First-principles data

| formula | space group | theory | remark | surface band gap (semilocal DFT) [eV] |
|---|---|---|---|---|
| orthorhombic CuAlSeS | I212121 | a search for surface states (r²SCAN) | may differ on a face or cut of like energy | 1.80 |
| monoclinic ZnScAlO4 | P2/m | a search for surface states (r²SCAN) | - | 3.86 |
| cubic AlP | - | a search for surface states (r²SCAN) | - | 1.52 |
| rhombohedral SrMgSbCl | R-3m | a search for surface states (r²SCAN+rVV10) | - | 1.87 |
| Y2GeO5 | C2/c | a search for surface states (r²SCAN) | may differ on a face or cut of like energy | 4.36 |